DFT results

α-cristobalite SiO2(101) with 4.9 single silanols per nm², etch step (*CH2)2(*O)SiF + HF(g) + H2O(g) → (*CH2)2SiF2 + *OH + H2O(g) (HF breaking the Si-O back bond, with H2O as the proton's relay; CH2 in place of two of the site's O neighbours), 1.63 nm² cell | rev-vdW-DF2//r2SCAN+rVV10 (remark: not checked against measurements) | ΔE_ads of the co-adsorbed reactant pair (negative if favorable) -1.32 eV | overall reaction energy (isolated reactants to isolated products) 0.03 eV | overall reaction energy at the best site identified (reactants and products both separated) -0.12 eV | adsorbed product complex energy with respect to the isolated reactants -0.61 eV
a-Si3N4 with 4.3 NH2/nm² and 4.3 NH/nm², etch step (*N)3SiF + HF(g) + HF(g) → (*N)2SiF2 + *NH + HF(g) (HF breaking the Si-N back bond, with a second HF as the proton's relay), at the silicon atom that originally has one 1.60 Å Si-F bond and 1.73, 1.76 and 1.78 Å Si-N bonds, losing the 1.78 Å bond, 1.16 nm² per cell | HSE06-D3(BJ)//r2SCAN+rVV10 (remark: not checked against measurements; a proton is already shared or passed in the adsorbed state; one patch of a glass that a learned potential made; one site of one small amorphous model; the surface is metastable, as it has a lower form) | ΔE_ads of the co-adsorbed reactant pair (negative if favorable) -1.50 eV